1. NbRh5 (Cmmm, No. 65), +1.2% biaxial strain in the (001) plane: r²SCAN (remark: without LO-TO splitting) highest Γ-point phonon frequency 242 1/cm
2. Ba2CrSbO6 (Fm-3m, No. 225), +1.5% biaxial strain in the (111) plane: HSE06 (remark: without LO-TO splitting) highest Γ-point phonon frequency 738 1/cm
3. V3Al (P4/mmm, No. 123), -2.4% biaxial strain in the (100) plane: MACE-MPA-0 (machine-learned potential) (remark: without LO-TO splitting) highest Γ-point phonon frequency 305 1/cm
4. MgPbCdZnTe4 (P2/m, No. 10): r²SCAN (remark: without LO-TO splitting) highest Γ-point phonon frequency 262 1/cm